## Mg3ZnNi2In3 (P-62m)
r2SCAN+rVV10 results
volume: 17.2 Å³ per atom

## Cs1 Li2 Sb1 (R-3m)
r²SCAN results
mean electron mass: 0.27 electron masses